Computed values

When alpha-SnSe in Pnma is calculated with HSE06 + SOC, the intrinsic Seebeck coefficient at 600 K is -252 μV/K and the intrinsic Seebeck coefficient at 900 K is -238 μV/K.
We ran r²SCAN + SOC on Ta3Ga2 in P4/mbm (remark: The undoped crystal's own electrons and holes change the coefficient by 10 μV/K or more up to 10²¹ per cm³ at 300 K, up to 10²¹ at 600 K and up to 10²¹ at 900 K, and the second set's often at heavier doping and lower temperature too. Those values hang on the overlap, and on giving electrons and holes the same relaxation time. HSE06 gives these bands no gap) and found that its thermoelectric power of the undoped crystal parallel to the a axis at room temperature is 6 μV/K, its thermoelectric power of the undoped crystal parallel to the a axis at 600 K is 13 μV/K, its thermoelectric power of the undoped crystal parallel to the a axis at 900 K is 18 μV/K, its intrinsic Seebeck coefficient along the c axis at room temperature is 10 μV/K, its intrinsic Seebeck coefficient along the c axis at 600 K is 20 μV/K and its intrinsic Seebeck coefficient along the c axis at 900 K is 29 μV/K.
We ran r²SCAN + SOC on bismuth oxytelluride in I4/mmm (remark: The undoped crystal's own electrons and holes change the coefficient by 10 μV/K or more up to 10²⁰ per cm³ at 300 K, up to 10²⁰ at 600 K and up to 10²⁰ at 900 K, and the second set's often at heavier doping and lower temperature too. Those values, of which some even have their sign reversed, hang on the overlap, and on giving electrons and holes the same relaxation time. r2SCAN can close a real gap. HSE06 gives these bands a gap of 0.05 eV) and found that its thermoelectric power of the undoped crystal parallel to the a axis at room temperature is 39 μV/K, its thermoelectric power of the undoped crystal parallel to the a axis at 600 K is 17 μV/K, its thermoelectric power of the undoped crystal parallel to the a axis at 900 K is 4 μV/K, its intrinsic Seebeck coefficient along the c axis at room temperature is -94 μV/K, its intrinsic Seebeck coefficient along the c axis at 600 K is -124 μV/K and its intrinsic Seebeck coefficient along the c axis at 900 K is -137 μV/K.
We ran r²SCAN + SOC on NbS4 in C2/c (remark: The undoped crystal's own electrons and holes change the coefficient by 10 μV/K or more up to 10¹⁸ per cm³ at 900 K, and the second set's often at heavier doping and lower temperature too. Those values hang on the gap, and on giving electrons and holes the same relaxation time. r2SCAN usually makes a gap too narrow) and found that its Seebeck coefficient α (undoped, direction of maximum σ, T = 600 K) is 794 μV/K, its Seebeck coefficient α (undoped, direction of maximum σ, T = 900 K) is 560 μV/K, its intrinsic Seebeck coefficient along the second most conductive axis at 600 K is -1036 μV/K, its intrinsic Seebeck coefficient along the second most conductive axis at 900 K is -746 μV/K, its intrinsic thermopower along the third most conductive direction at 600 K is 116 μV/K and its intrinsic thermopower along the third most conductive direction at 900 K is -101 μV/K.